{"compound": "orthorhombic Cu3Au3Al2", "space_group": "#47", "method": "r2SCAN", "remark": "metallic, and in good metals electrons carry most of the heat", "bulk modulus divided by modulus of rigidity": 4.87, "P-wave velocity VP [km/s]": 4.02, "S-wave velocity VS [km/s]": 1.61, "average sound velocity [km/s]": 1.83, "Debye characteristic temperature [K]": 223, "lower limit of lattice thermal conductivity [W/(m K)]": 0.68}
{"compound": "Fe2RhAu", "space_group": "P4/mmm", "method": "r2SCAN", "remark": "metallic, and in good metals electrons carry most of the heat", "bulk modulus divided by modulus of rigidity": 2.56, "P-wave velocity VP [km/s]": 4.84, "S-wave velocity VS [km/s]": 2.45, "average sound velocity [km/s]": 2.75, "Debye characteristic temperature [K]": 339, "lower limit of lattice thermal conductivity [W/(m K)]": 0.93}
{"compound": "tetragonal strontium thioaluminate (SrAl2S4)", "space_group": "#97", "method": "r2SCAN", "bulk modulus divided by modulus of rigidity": 1.57, "P-wave velocity VP [km/s]": 5.22, "S-wave velocity VS [km/s]": 3.06, "average sound velocity [km/s]": 3.39, "Debye characteristic temperature [K]": 352, "lower limit of lattice thermal conductivity [W/(m K)]": 0.77}
{"compound": "orthorhombic lead aluminate (PbAl2O4)", "space_group": "#40", "method": "r2SCAN", "bulk modulus divided by modulus of rigidity": 1.80, "P-wave velocity VP [km/s]": 4.89, "S-wave velocity VS [km/s]": 2.76, "average sound velocity [km/s]": 3.07, "Debye characteristic temperature [K]": 377, "lower limit of lattice thermal conductivity [W/(m K)]": 0.99}
{"compound": "LaRhZn11", "space_group": "C2/m", "method": "r2SCAN", "remark": "metallic, and in good metals electrons carry most of the heat", "bulk modulus divided by modulus of rigidity": 2.06, "P-wave velocity VP [km/s]": 4.49, "S-wave velocity VS [km/s]": 2.44, "average sound velocity [km/s]": 2.72, "Debye characteristic temperature [K]": 323, "lower limit of lattice thermal conductivity [W/(m K)]": 0.83}
{"compound": "hexagonal CsNiI3", "space_group": "#194", "method": "r2SCAN+U+rVV10", "bulk modulus divided by modulus of rigidity": 2.32, "P-wave velocity VP [km/s]": 2.28, "S-wave velocity VS [km/s]": 1.19, "average sound velocity [km/s]": 1.33, "Debye characteristic temperature [K]": 119, "lower limit of lattice thermal conductivity [W/(m K)]": 0.23}
{"compound": "Ba2Pt6GaGe", "space_group": "R-3m", "method": "r2SCAN", "remark": "metallic, and in good metals electrons carry most of the heat", "bulk modulus divided by modulus of rigidity": 3.96, "P-wave velocity VP [km/s]": 3.54, "S-wave velocity VS [km/s]": 1.54, "average sound velocity [km/s]": 1.74, "Debye characteristic temperature [K]": 185, "lower limit of lattice thermal conductivity [W/(m K)]": 0.47}
{"compound": "La4PtAg2In", "space_group": "R-3m", "method": "r2SCAN", "remark": "metallic, and in good metals electrons carry most of the heat", "bulk modulus divided by modulus of rigidity": 4.70, "P-wave velocity VP [km/s]": 3.13, "S-wave velocity VS [km/s]": 1.27, "average sound velocity [km/s]": 1.44, "Debye characteristic temperature [K]": 142, "lower limit of lattice thermal conductivity [W/(m K)]": 0.35}
{"compound": "Ca2MgRhO6", "space_group": "P21/c", "method": "r2SCAN", "bulk modulus divided by modulus of rigidity": 1.90, "P-wave velocity VP [km/s]": 7.46, "S-wave velocity VS [km/s]": 4.15, "average sound velocity [km/s]": 4.62, "Debye characteristic temperature [K]": 612, "lower limit of lattice thermal conductivity [W/(m K)]": 1.7}
{"compound": "LaAgAl3", "space_group": "I4mm", "method": "r2SCAN", "remark": "metallic, and in good metals electrons carry most of the heat", "bulk modulus divided by modulus of rigidity": 1.74, "P-wave velocity VP [km/s]": 5.29, "S-wave velocity VS [km/s]": 3.02, "average sound velocity [km/s]": 3.35, "Debye characteristic temperature [K]": 361, "lower limit of lattice thermal conductivity [W/(m K)]": 0.83}
{"compound": "langbeinite-type Cs2Ni2Mo3O12", "method": "r2SCAN+U", "bulk modulus divided by modulus of rigidity": 1.55, "P-wave velocity VP [km/s]": 4.50, "S-wave velocity VS [km/s]": 2.65, "average sound velocity [km/s]": 2.94, "Debye characteristic temperature [K]": 344, "lower limit of lattice thermal conductivity [W/(m K)]": 0.84}
{"compound": "monoclinic Ba6SrIn2", "space_group": "#12", "method": "r2SCAN", "remark": "metallic, and in good metals electrons carry most of the heat", "bulk modulus divided by modulus of rigidity": 1.69, "P-wave velocity VP [km/s]": 2.28, "S-wave velocity VS [km/s]": 1.31, "average sound velocity [km/s]": 1.46, "Debye characteristic temperature [K]": 117, "lower limit of lattice thermal conductivity [W/(m K)]": 0.20}